1. Co6NbTi (Fm-3m, No. 225), neutral Nb vacancy, 32 atoms/cell: DFT-PBEsol density of states N(E) averaged over approximately EF ± 0.4 eV 1.228 states/eV per atom, spin polarisation in the vicinity of the Fermi level -44.98 %, total spin moment per cell 21.15 μ_B, max. atomic spin moment ms 1.224 μ_B